Calculated properties

[r2SCAN with semicore states] a-In-Zn-O (cation ratio In:Zn = 5:1), In atom (bonded to 6 O at 2.12 to 2.26 Å), defect-free, melt-quenched sample 1 (remark: such values missed their lab check, which had only other elements; a learned potential made the glass): quadrupole coupling constant C_Q of ¹¹⁵In = 160 MHz
[LAK on r2SCAN geometries] InGaZnO4 in a low-density amorphous state at 4.75 g/cm³, In atom (bonded to 4 O; to 5 O without the defect; 2.62 Å from the defect) at an O vacancy holding one H (charge -1; as H on metal; the missing O was bonded to 3 In; nearest metals In at 2.0 Å, In at 2.6 Å, In at 2.9 Å, Zn at 3.1 Å and In at 3.6 Å) (remark: such values missed their lab check, which had only other elements; a learned potential made the glass; metals trap two of the electrons, and in HSE06 such forms are almost never as stable as charge +1): quadrupole coupling constant C_Q of ¹¹⁵In = 496 MHz